CaZn3Sb8O16 (No. 3) | r2SCAN+rVV10 | atomic volume 15 Å³/atom
PtHgZn (No. 47) | r2SCAN+rVV10 | atomic volume 19 Å³/atom
Hf2Te3 (No. 160) | r2SCAN+rVV10 | atomic volume 29 Å³/atom
Sc2BC2 (No. 139) | DFT (PBEsol) | atomic volume 12 Å³/atom